Computed values

ordered Cd₀.₄Zn₀.₆Te [I4̄m2, tetragonal]
functional: B3PW91
calculated lowest direct bandgap: 2.084 eV
experiment: Cd0.4Zn0.6Te (alloy, zincblende, F-43m): optical gap 1.7 eV (film, direct, thermally evaporated, annealed at 400 C in Ar, UV-VIS-NIR spectroscopy)